DFT results

tetragonal mercury(II) selenide (P4$_{2}$/mnm, tetragonal)
functional: r²SCAN+rVV10
absorption of a small sphere in water (400 to 700 nm): 8.3 μm²/μm³
absorption of a small sphere in water (700 to 1350 nm): 3.1 μm²/μm³